Crystal  Case  Theory  Remark  Quadrupolar coupling constant of ⁹¹Zr [MHz]  Site spin magnetisation (Voronoi-cell integration) [electrons]
monoclinic O2Zr  carbon-hafnium pair (C_O–Hf_Zr), charge -1, spin 1/2, on the O site with 4 Zr at a mean 2.21 Å, about C1 symmetry, nucleus: Zr with 6 O at 2.06 to 2.33 Å and 1 C at 2.19 Å, 2.19 Å from the atom with the most spin  r²SCAN on HSE06 geometries  this charge is never the stable one  -25.9  0.022